Formula, System, Theory, Remark, log10[uptake rate on Mo(110) / uptake rate on SiOCH] at 250 °C
pristine Mo(110) against a methylated amorphous SiO2 model of SiOCH bearing 2.8 Si-CH3 and 1.4 OH groups per nm², "initial uptake of bis(ethylcyclopentadienyl)ruthenium after the inhibitor butylphosphonic acid (100 Pa; a layer with a one-molecule gap in each cell wherever it stays, which leaves SiOCH with none), precursor pressure at the surface 10 Pa", transition-state theory on optB88-vdW//r2SCAN+rVV10 (no better than guessing on published processes), "r2SCAN+rVV10 missed its lab check on sticking probabilities; first steps on ideal surfaces, not a film's selectivity; one patch of a glass that a learned potential made; the slab may have a lower form; this approach missed its lab check on selectivity; uptake on Mo(110) may be too low; uptake on SiOCH may be too high", -24.0